First-principles data

compound & space group & expt. & method & result \\
\hline
TaSF2 & P4/mmm & - & DFT-PBE & net moment 0.00 μB/atom \\
NaNiSn & P4/nmm & - & DFT-r2SCAN & net moment 0.00 μB/atom \\
CsAgCl2 & Cmcm, #63 & optical gap 4.38 eV (powder, indirect, microcrystals grown with NaCl additive (Na/Ag = 0.5), Tauc plot) & r2SCAN+rVV10 & calculated band gap 2.81 eV \\
Na3CoO3 & P-1, #2 & - & DFT-PBE & net moment 0.00 μB/atom \\